Calculated properties

Compound & Case & Functional & Remark & Fermi level above the amorphous InGa3Zn2O8 VBM at which charge states +4 and +3 have equal formation energy [eV] \\
\hline
O-deficient site (V_O) with 2 H added, close to the a-HfO2/a-InGa3Zn2O8 interface & 0.1 Å into the amorphous HfO2 from interface 2 & HISS & one site in one model; one charge is only metastable; the glass itself may hold the carrier; the passivant doesn't stay bonded at the defect; includes a wider rearrangement of the stack; the same calculation in HSE06 missed its lab check & 4.60 \\